First-principles data

Q: What does PBEsol on HSE06 geometries give for Zr substituting for Si complexed with a Na interstitial defect (Zr_{Si}–Na_{i}) in α-quartz silica [P3221, no. 154] (charge 0, spin 1/2, about C1 symmetry, nucleus: Zr with 4 O at 1.97 to 2.06 Å, part of the defect and with the most spin) (remark: this charge is never the stable one)?
A: The spin-up minus spin-down electron count in the atom's Voronoi cell is 0.573 electrons.

Q: What does LAK on r2SCAN geometries give for an O atom (bonded to 3 Ga; to 4 Ga without the defect; 3.52 Å from the defect) at interstitial H (charge +1; as a hydroxyl; nearest metals Ga at 2.3 Å, Ga at 2.4 Å, Ga at 2.6 Å, Zn at 2.6 Å and Ga at 3.1 Å) in a-GaZnO (Ga:Zn = 5:1) (remark: such values missed their lab check; a learned potential made the glass; the sign means little, as η is near 1)?
A: The ¹⁷O quadrupole coupling constant (C_Q) is 4.14 MHz.

Task: estimate the LC-ωPBE-D3(BJ)/SMD//B3LYP-D4 result for the aqueous cleavage of the Si-O bond of Si(OH)2-O in the ring Si(OH)2O(SiH2O) (a cluster model of strained SiO2) by HO2⁻ (keeping its O-O bond) (explicit solvation by 3 further H2O, 1 mol dm⁻³ etchant, by an associative mechanism) (remark: this method missed its lab check; another of the molecules may react from a side branch more easily).
Answer: ΔG‡(25 °C, largest rise from reactants or any earlier minimum) 35.9 kJ/mol and per-bond log10 TST rate (rate in s⁻¹) for 1 M etchant at T = 25 °C 6.5

Q: What does HSE give for Ca on Ga's site next to N on O's site in β-Ga2O3 [C2/m] (charge +3, spin 1/2, on the O site with 3 Ga at a mean 1.91 Å and the Ga site with 6 O at a mean 2.00 Å, about C1 symmetry, nucleus: Ga with 4 O at 1.78 to 2.02 Å, 2.76 Å from the atom with the most spin)?
A: The ⁶⁹Ga quadrupolar coupling constant CQ is 60.4 MHz, the ηQ is 0.27, the spin-up minus spin-down electron count in the atom's Voronoi cell is 0.009 electrons, the s-projected spin magnetization within the atom's PAW sphere is 0.003 electrons, the atomic p spin population ρp (PAW sphere) is 0.007 electrons and the d contribution to the site's PAW-sphere spin magnetisation is 0.003 electrons.

Task: estimate the r²SCAN result for a Ga dangling bond (backed by two As and one O) with added NH2 near the interface of Al2O3 on Ga-terminated GaAs(001) (interface 1 (cation-terminated upper (001) face of GaAs under Al2O3), 0.7 Å into GaAs) (remark: one site in one model; the site was built around H, so may be tight; a lower structure may be missing; the passivant also bonds to other atoms; not checked against measurements).
Answer: binding energy (positive if bound) relative to a free NH2 radical, charge 0 before and after 3.86 eV, binding energy of NH2 (positive for bound) referenced to the free NH2 radical, EF at the valence-band maximum of GaAs 3.08 eV, energy released on binding a free NH2 radical, Fermi level at the middle of the GaAs band gap 3.51 eV and binding energy of NH2 (positive for bound) referenced to the free NH2 radical, EF at the conduction-band minimum of GaAs 3.86 eV

Q: What does rev-vdW-DF2 give for atomic I on mixed-terminated (Co/Si) CoSi(100) precovered with 4.3 PF3 species per nm² (surface cell area 1.17 nm²)?
A: The shortest interfacial I–Co bond, adsorbate I to surface Co is 2.58 Å and the shortest interfacial I–Si bond, adsorbate I to surface Si is 2.72 Å.

Task: estimate the HSE result for Mn on Ga's site next to Si on Ga's site in wurtzite GaN [P63mc] (charge +1, spin 2, about Cs symmetry, nucleus: N with 1 Mn at 1.94 Å and 3 Ga at 1.95 to 1.98 Å, 1.94 Å from the atom with the most spin).
Answer: smallest-magnitude principal value of the ¹⁴N hyperfine tensor -0.87 MHz, intermediate-magnitude principal value of the ¹⁴N hyperfine tensor -1.01 MHz, principal ¹⁴N hyperfine coupling constant of largest magnitude -5.10 MHz and core-polarization contribution to the ¹⁴N isotropic hyperfine coupling constant 0.98 MHz

Q: What does optB88-vdW//rev-vdW-DF2 give for CH3CCH2N(CH3)CH3(ads) → N(CH3)2(ads) + CH3CCH2(ads) on Ni2Al3(10-11) with Al termination (remark: the same calculation in rev-vdW-DF2 missed its lab check)?
A: The reaction barrier measured from the adsorbed reactant is 0.69 eV.

Q: What does r²SCAN give for an extra Zn atom in amorphous SiOCN with 11% H (mean over cells' lowest sites) (remark: not checked against measurements; the glass is a bond-switching model)?
A: The transition level (+2/0) above Ev is 0.97 eV.

Task: estimate the ωB97M-V//ωB97X-D3(BJ) result for the associated product pair Ni(acac)I + SiH2IOC(CH3)(CHC(CH3)(O)) of the gas-phase ligand exchange between Ni(acac)2 and SiH2I2 (triplet; acac: acetylacetonate) (remark: not checked against measurements; a ground state's spin is unsure).
Answer: enthalpy relative to the separated reactants at 298 K -98.8 kJ/mol

Q: What does LAK on r2SCAN geometries give for a Ga atom (bonded to 4 O at 1.83 to 1.89 Å) in amorphous oxide with a metal composition of In:Ga:Zn = 1:4:1 (melt-quench model no. 7, without defects) (remark: such values missed their lab check; a learned potential made the glass)?
A: The quadrupole interaction constant C_Q of the ⁷¹Ga nucleus is 7.4 MHz.

Q: What does rev-vdW-DF2//r2SCAN+rVV10 give for XeF2* on bixbyite In2O3(111) fluorinated with 3.4 bridging F per nm² (coverage 0.56 × 10¹⁴ cm⁻², molecular state) (remark: not checked against measurements; at best metastable, as a reacted form is lower in r2SCAN+rVV10)?
A: The energy of adsorption, negative when adsorption is favorable is -0.69 eV.

Task: estimate the rev-vdW-DF2 result for W(110) with one W atom 2.2 Å below the surface replaced by Pd.
Answer: Pd height above the topmost atoms of the clean surface -2.24 Å, Pd displacement from the ideal lattice site 0.08 Å, shortest Pd–W distance 2.73 Å, Bader charge of the palladium atom -0.69 e and greatest distance moved by a host atom 0.09 Å

Task: estimate the ωB97M-V//ωB97X-D3(BJ) result for the gas-phase oxygen transfer PtCl2(CO)2 + N2O → PtOCl2(CO)2 + N2 (remark: this method missed its lab check on activation energies; a lower saddle may exist; strong spin-orbit coupling is left out; a far lower saddle may exist).
Answer: ΔH‡(298 K) relative to separated reactants on the triplet surface 313.6 kJ/mol

Task: estimate the DD-PBE0 on HSE06 geometries result for Ge on Si's site next to interstitial Cu in diamond cubic Si [Fd-3m] (charge 0, spin 1/2, about C2v symmetry, nucleus: Si with 4 Si at 2.35 Å, 4.77 Å from the atom with the most spin, mean of 2 alike) (remark: probably depends on the cell's size; the isotropic part lacks core polarization).
Answer: A_iso(²⁹Si) -66.0 MHz and anisotropic ²⁹Si hyperfine constant b (A∥ = a + 2b) -2.30 MHz

Q: What does r2SCAN + transition-state theory give for H_i in a-Ga-Zn-O (Ga:Zn = 1:5) (150-atom supercell, sample 6) (remark: a learned potential made the glass; the activation energy is too high, to judge by measurements)?
A: The Arrhenius pre-exponential of the diffusivity as log10(D0 in cm²/s), q = +1, T = 100–400 °C is -1.9.

Q: What does rev-vdW-DF2//r2SCAN+rVV10 give for the reaction O-H* + MoO2Cl2 → O-MoO2Cl* + HCl (first ligand exchange) on hydroxylated wurtzite ZnO(10-10), with 3.0 terminal OH, 3.0 bridging OH and 3.0 H2O per nm² (1.34 nm² supercell) (remark: r2SCAN+rVV10 missed its lab check on barriers; other bonds change too)?
A: The transition-state energy above the adsorbed reactants is 0.60 eV, the transition-state energy relative to the separated reactants is -0.45 eV, the reverse barrier (from the adsorbed state) is 0.55 eV and the overall activation energy (maximum energy increase from any state to any later state, including desorption) is 0.71 eV.

Task: estimate the PBEsol on HSE06 geometries result for F substituting for O complexed with Ti substituting for Hf (F_{O}–Ti_{Hf}) in ferroelectric orthorhombic hafnium oxide (charge +2, spin 1/2, on the O site with 3 Hf at a mean 2.10 Å, about C1 symmetry, nucleus: Hf with 7 O at 2.02 to 2.33 Å, 2.33 Å from the atom with the most spin) (remark: the electron may be partly the host's own).
Answer: spin-up minus spin-down electron count in the atom's Voronoi cell -0.003 electrons

Task: estimate the PBEsol ΔSCF on HSE06 geometries result for an O atom (bonded to 1 H at 0.96 Å, 1 Zn at 1.92 Å and 1 In at 2.19 Å; bonded to the added H; 5.9 Å into the amorphous InGaZn4O7 from the interface) at Sn on Zn's site with added H (charge +1; 6.2 Å into the amorphous InGaZn4O7 from the interface) in a stack of a-Al2O3 on a-InGaZn4O7 (remark: atoms' shifts narrowly missed their lab check; one small model of the interface; includes a wider rearrangement of the stack).
Answer: oxygen 1s binding energy minus its average over the interior of the amorphous InGaZn4O7 lacking the defect 1.55 eV, O 1s core-level shift in the initial-state approximation, relative to the average for atoms inside the amorphous InGaZn4O7 in the absence of the defect 0.66 eV and O 1s CLS, screening part (ref. mean line inside defect-free a-InGaZn4O7) 0.89 eV

Q: What does rev-vdW-DF2//r2SCAN+rVV10 give for the etch step (*N)2TiF2 + HF(g) + H2O(g) → (*N)TiF3 + *NH + H2O(g) (HF breaking the Ti-N back bond, with H2O as the proton's relay; once the site has reacted with 1 HF; Ti in place of the reacting Si atom; the site also has a dative bond to *NH2) on beta-Si3N4 (0001) surface bearing 6.0 NH2 and 6.0 NH per nm² (1.50 nm² surface cell) (remark: r2SCAN+rVV10 missed its lab check on barriers)?
A: The ΔE‡ relative to the adsorbed state is 0.88 eV, the transition-state energy relative to the separated reactants is -0.48 eV and the reverse reaction barrier with an intermediate as the initial state is 0.81 eV.

Task: estimate the GGA-PBEsol result for the A step (close-packed, with a square microfacet) on the Ti-ended (111) surface of TiN [Fm-3m] (unreconstructed, one layer high, from the vicinal (335) surface with terraces 9.5 Å wide, lowest-energy edge termination in PBEsol at midway chemical potentials, whose least coordinated atom is N with 3 neighbours, with 1.3 more N atoms per period than the crystal and its terraces would have, for the Ti atom with 5 neighbours within 2.53 Å).
Answer: outward relaxation perpendicular to the vicinal surface relative to the bulk-terminated position 0.05 Å, average bond length change relative to bulk -2.4 % and εd − EF (occupied states only) -3.34 eV

Q: What does B3LYP-D4/C-PCM give for the first transition state in the aqueous cleavage of the Zn-O bond of Zn(OH)(H2O)2-OSn(OH)3 (a cluster model of an oxide of In, Ga, Zn or Sn, such as IGZO or ITO) by HF with H3O⁺ (3 further explicit waters, etchant at 1 mol/L, its parts already together, a path on which the metal first binds the new group; at this point: Zn-F forms)?
A: The imaginary frequency magnitude is 91 cm^-1 and the entering group–reaction centre–leaving group angle is 84 deg.

Task: estimate the rev-vdW-DF2 result for a 4-layer stack of GaSe in AbbA CaaC BccB CbbC stacking (sites lettered from the bottom, anions in capitals) (remark: not checked against measurements; sensitive to the choice of valence shells).
Answer: interlayer binding energy Eb per interface 15.58 meV Å⁻²

Task: estimate the HSE result for Si on Zr's site next to Si on Zr's site in monoclinic ZrO2 [P21/c] (in its lowest form at each charge) (remark: not checked against measurements).
Answer: relaxation volume in charge state +1 with the Fermi level at the valence band maximum -6.8 Å³ and relaxation volume ΔV_rel of the +1 charge state, Fermi energy at the conduction band edge -7.4 Å³

Q: What does harmonic transition-state theory on RPBE//rev-vdW-DF2 give for the reaction AlClI2* → AlClI* + I* on Al-terminated NiAl(100) (remark: no saddle, as the path falls straight to the products)?
A: The log10 of the forward rate constant in s⁻¹ at 200 °C is 12.7, the log10 of the forward rate constant in s⁻¹ at 300 °C is 12.7, the log10 of the forward rate constant in s⁻¹ at 400 °C is 12.6, the log10(k_rev/s⁻¹) at 300 °C, per site at unit coverages is 10.2 and the log10 of the reaction probability per incident gas molecule at 300 °C is 0.0.

Task: estimate the r2SCAN-D4/SMD//B3LYP-D4 with no outer waters result for the aqueous conversion of [V(C6H4O2)(H2O)4]⁺ (octahedral, triplet, ligand bound by 2 phenolic O) to [V(C6H5O2)(OH)(H2O)4]⁺ (octahedral, triplet, ligand bound by 1 phenolic O, protonated at phenolic O) (balanced by liquid water; ligand, in any protonation state: catecholate) (remark: not checked against measurements).
Answer: standard Gibbs free energy change at 25 °C 25.2 kJ/mol

Q: What does CCSD(T)//ωB97X-D3(BJ) give for the gas-phase dissociative ionization e⁻ + ScCl2(OiPr) → ScCl(OiPr) + Cl⁺ + 2 e⁻ (remark: not checked against measurements)?
A: The thermochemical onset at 0 K is 18.22 eV.

Q: What does ωB97M-V//ωB97X-D3(BJ) give for the gas-phase abstraction Hf(CH3O)4 + O → Hf(CH3O)3(HCHO) + OH (remark: this method missed its lab check on transition metals' reaction enthalpies)?
A: The enthalpy change of the reaction at 298 K is -37.5 kJ/mol, the molar Gibbs energy change on reaction at 100 °C and a pressure of 1 bar is -60.1 kJ/mol, the molar Gibbs energy change on reaction at 200 °C and a pressure of 1 bar is -66.7 kJ/mol, the molar Gibbs energy change on reaction at 300 °C and a pressure of 1 bar is -73.5 kJ/mol and the molar Gibbs energy change on reaction at 400 °C and a pressure of 1 bar is -80.3 kJ/mol.

Task: estimate the r²SCAN result for an Au atom occupying an Ta site in amorphous Ta39Al14N47 (site-averaged) (remark: not checked against measurements; a learned potential made the glass).
Answer: substitution energy relative to bulk Au and bulk Ta 2.51 eV

Q: What does rev-vdW-DF2 give for Nb substituting for one Ni atom at a depth of 5.0 Å in Ni/Si-terminated NiSi(010) (indexed with b < a < c) (remark: this method missed its lab check on pure metals)?
A: The substitution energy of Nb for Ni relative to solid Nb and ferromagnetic bulk Ni is 1.97 eV.

Q: What does ωB97M-V/SMD//B3LYP-D4 give for the TS1 structure on the aqueous-phase pathway for Al–N scission of Al(NH2)2(NH3)-NHAl(NH2)2(NH3) (a molecular model of AlN) by the HF2⁻ anion (3 further explicit waters, etchant at 1 mol/L, a path on which the metal first binds the new group; at this point: Al-F forms)?
A: The bond order (Wiberg) of the Al–N linkage to the departing fragment is 0.45, the central Al atomic charge (IAO) is 1.36 e, the leaving N atom charge (IAO) is -1.00 e and the bond order (Wiberg) of the nascent Al–F bond is 0.13.

Task: estimate the HSE result for a Si dangling bond (backed by two O and one Si) with added CH3 near the interface of SiO2 on Si(001) (model 2) (at a depth of 0.9 Å in amorphous SiO2 from interface 1) (remark: one site in one model; the defect moves or rebonds away from this site; the site was built around H, so may be tight; a lower structure may be missing; its depth differs with its charge; not checked against measurements).
Answer: passivation reaction energy (negative if exothermic) exchanging atoms with graphite and H2 molecules (Fermi level at mid-gap of Si) -1.13 eV and passivation reaction energy ΔEr (products minus reactants, CH4 source, 1/2 H2 by-product, EF at mid-gap of Si) 0.24 eV